Computed values

Crystal & Space group & Case & Functional & Result \\
\hline
tetragonal Ir$_4$ZrMg$_3$ & P4/mmm, no. 123 & neutral Mg vacancy (site 1 of 3), supercell size: 32 atoms & PBEsol & density of states within about 0.4 eV of the Fermi level 0.524 states/eV per atom \\
hexagonal Fe$_3$As (0001) & P6$_3$/mmc, no. 194 & 6.3-Å-thick slab & MACE-MPA-0 (machine-learned potential) & surface energy 1.11 J/m² \\